DFT results

Crystal & Space group & Case & Theory & Compression modulus [GPa] & lab value \\
\hline
diamond-cubic Ge & Fd-3m & - & Tersoff (force field) & 76 & bulk modulus 77 GPa (298 K) \\
tetragonal NiAgCu$_{2}$ & I4/mmm, no. 139 & - & SevenNet-0 (machine-learned potential) & 130 & - \\
GeSi2 & I41/amd & - & DFT (PBEsol) & 86 & - \\
MgZnCd2Se4 & Pc & 2 + 2 superlattice & MACE-MPA-0+D3(BJ) (machine-learned potential) & 49 & - \\